Calculated properties

crystal & space group & theory & result \\
\hline
Sr$_2$Pt$_4$InGe$_3$ & No. 115 & r2SCAN meta-GGA & electrons per atom (filled shells, Pt 5d) 9.1; band centre from the Fermi level (filled shells, Pt 5d) -3.55 eV; electrons per atom (filled shells, In 5s) 1.3; band centre from the Fermi level (filled shells, In 5s) -5.91 eV; electrons per atom (filled shells, In 5p) 2.1; band centre from the Fermi level (filled shells, In 5p) -3.50 eV \\
La$_3$Pt$_3$Ge & No. 12 & r2SCAN meta-GGA & electrons per atom (filled shells, Ge 4s) 1.4; band centre from the Fermi level (filled shells, Ge 4s) -8.71 eV; electrons per atom (filled shells, Ge 4p) 2.8; band centre from the Fermi level (filled shells, Ge 4p) -3.08 eV \\
potassium strontium fluorocarbonate & No. 187 & r2SCAN meta-GGA & electrons per atom (filled shells, F 2p) 5.8; band centre from the valence band top (filled shells, F 2p) -2.90 eV \\
Sr$_2$RhTaO$_6$ & No. 87 & r2SCAN meta-GGA & electrons per atom (filled shells, Rh 4d) 7.2; band centre from the valence band top (filled shells, Rh 4d) -2.63 eV; electrons per atom (filled shells, Ta 5d) 2.5; band centre from the valence band top (filled shells, Ta 5d) -5.18 eV; electrons per atom (filled shells, O 2p) 5.1; band centre from the valence band top (filled shells, O 2p) -3.84 eV \\
Ba$_2$PF & No. 156 & r2SCAN+rVV10 & electrons per atom (filled shells, Ba 5p) 6.0; band centre from the valence band top (filled shells, Ba 5p) -12.65 eV; electrons per atom (filled shells, P 3p) 4.8; band centre from the valence band top (filled shells, P 3p) -0.33 eV; electrons per atom (filled shells, F 2p) 5.7; band centre from the valence band top (filled shells, F 2p) -5.08 eV \\
Fe3Pt13 & Amm2 & r2SCAN meta-GGA & electrons per atom (filled shells, Fe 3d) 6.4; band centre from the Fermi level (filled shells, Fe 3d) -3.78 eV; electrons per atom (filled shells, Pt 5d) 9.0; band centre from the Fermi level (filled shells, Pt 5d) -3.50 eV \\
La$_4$RuPd & No. 15 & r2SCAN meta-GGA & electrons per atom (filled shells, Pd 4d) 9.2; band centre from the Fermi level (filled shells, Pd 4d) -3.69 eV \\
Hf3CuBi & C2/m & r2SCAN meta-GGA & electrons per atom (filled shells, Hf 5d) 3.1; band centre from the Fermi level (filled shells, Hf 5d) -1.83 eV; electrons per atom (filled shells, Cu 3d) 9.5; band centre from the Fermi level (filled shells, Cu 3d) -3.95 eV; electrons per atom (filled shells, Bi 6s) 1.6; band centre from the Fermi level (filled shells, Bi 6s) -11.69 eV \\